Computed values

product complex of the gas-phase ligand exchange Mo(N(CH3)2)4 + Al(CH3)3 → Mo(N(CH3)2)3(CH3) + Al(N(CH3)2)(CH3)2, S = 0 by ωB97X-V (remark: spin-contaminated) => d(N–Al) of the additional bond between the reactants 1.95 Å, bond order (Mayer) of the additional N···Al bonding interaction between the reactants 0.54, total Hirshfeld charge of the reactant 1 fragment 0.23 e, magnitude of the summed atomic spin populations of the first reactant 0.01